DFT results

compound	space group	theory	heat of formation [eV atom⁻¹]
Mo₂InC	No. 160	r2SCAN	-0.05
RuNi₂Pt₂Pd	No. 119	PBEsol	-0.01
MgCd₂Hg₂S₅	No. 160	PBEsol	-0.60
KTlCdHfS₄	No. 23	HSE06	-1.11